Simulation summary

crystal	space group	theory	avg. distance from Au to its 2 NNs [Å]	avg. distance from Cd to its 2 NNs [Å]
monoclinic CdAuP3	C2/m	GGA-PBEsol	2.347	2.641